{"formula": "ordered Sb2Se0.5Te2.5", "sg": "Imm2", "case": "at 1.5 GPa", "xc": "r2SCAN-L", "theoretical band-gap energy [eV]": 0.0}
{"formula": "Y2BiO2", "sg": "I4/mmm", "xc": "r²SCAN", "density of states N(E) averaged over approximately EF ± 0.2 eV [states/eV per atom]": 0.118, "arithmetic mean of the Voigt and Reuss shear moduli [GPa]": 36.96, "Young's modulus E in the Hill approximation [GPa]": 95.37, "single-crystal elastic constant C11 [GPa]": 151.5, "single-crystal elastic constant C12 [GPa]": 65.33, "single-crystal elastic constant C13 [GPa]": 35.45}
{"formula": "LuAgPb", "sg": "P6_3mc", "xc": "r²SCAN", "crystallographic density Dx [g/cc]": 11.32, "nearest-neighbor distance averaged over all atoms [Å]": 2.901, "lattice constant a [Å]": 4.733, "c [Å]": 7.413, "⟨dNN⟩ (Ag site, 7-fold coordination) [Å]": 2.933}
{"formula": "cesium lead iodide", "sg": "Cmcm", "case": "+1.6% biaxial strain in the (001) plane, other dimensions held", "xc": "WC", "strain energy Es [meV/atom]": 1.223, "half-trace of the in-plane stress tensor (compression negative) [GPa]": 0.441}
{"formula": "ordered Be3Cd0.5Hg0.5Se4", "sg": "F-43m", "xc": "GGA-PBEsol", "remark": "without LO-TO splitting", "highest optical phonon frequency at Γ [1/cm]": 521}
{"formula": "Pd6S", "sg": "R-3m", "xc": "PET-OMat-S (machine-learned potential)", "enthalpy of formation [eV/atom]": 0.0}
{"formula": "Cu2ZnGaTe4", "sg": "Ama2", "xc": "GGA-PBEsol", "density of states N(E) averaged over approximately EF ± 0.4 eV [states/eV per atom]": 0.320, "arithmetic mean of the Voigt and Reuss shear moduli [GPa]": 20.56, "Young's modulus E in the Hill approximation [GPa]": 55.03, "maximum phonon frequency at Γ (simulation cell) [1/cm]": 211.0, "energy relative to the ordered I-42m structure [meV/atom]": 6.258, "polycrystalline Poisson's ratio ν (Hill average)": 0.338}
{"formula": "Li2Au2SeS", "sg": "C2/m", "case": "-0.5% biaxial strain in the (010) plane", "xc": "r²SCAN", "strain energy Es [meV/atom]": 0.194, "half-trace of the in-plane stress tensor (compression negative) [GPa]": -0.210}
{"formula": "ordered CaAl1.5Ga2.5", "sg": "Amm2", "case": "+3% biaxial strain in the (010) plane", "xc": "r²SCAN", "lattice constant a [Å]": 6.357, "cell length b [Å]": 6.040, "c [Å]": 11.05, "crystallographic density Dx [g/cc]": 3.989, "nearest-neighbor distance averaged over all atoms [Å]": 2.739, "shortest Ga–neighbor distance in the first coordination shell [Å]": 2.551}
{"formula": "Fe5Si", "sg": "P-62m", "xc": "PBEsol+DMFT", "theoretical band-gap energy [eV]": 0.0}
{"formula": "Nb2Ni7", "sg": "C2/m", "case": "+1.5% shear strain between [100] and [010]", "xc": "GGA-PBEsol", "density of states N(E) averaged over approximately EF ± 0.2 eV [states/eV per atom]": 0.762, "strain energy Es [meV/atom]": 0.981, "τ [GPa]": 1.780}
{"formula": "Ni3AuIn2", "sg": "P6/mmm", "case": "-2.4% biaxial strain in the (0001) plane", "xc": "r²SCAN", "lattice constant a [Å]": 5.018, "c [Å]": 4.435, "crystallographic density Dx [g/cc]": 10.35, "nearest-neighbor distance averaged over all atoms [Å]": 2.556, "shortest Au–neighbor distance in the first coordination shell [Å]": 2.509, "longest Au bond length in the first coordination shell [Å]": 2.509}
{"formula": "MgPbSe2", "sg": "P4/mmm", "xc": "HSE", "remark": "doubtful: it includes the strain energy of another functional's geometry", "enthalpy of formation [eV/atom]": -0.9}
{"formula": "HfWO5", "sg": "C2/m", "xc": "r²SCAN", "shortest O–neighbor distance in the first coordination shell [Å]": 1.846, "longest O bond length in the first coordination shell [Å]": 2.253}
{"formula": "CrAsS4", "case": "freestanding sheet", "xc": "LDA", "work function φ [eV]": 5.8}
{"formula": "ordered AlTe0.5Se0.5", "sg": "P6_3mc", "xc": "HSE06+D3", "theoretical Eg^dir [eV]": 2.264}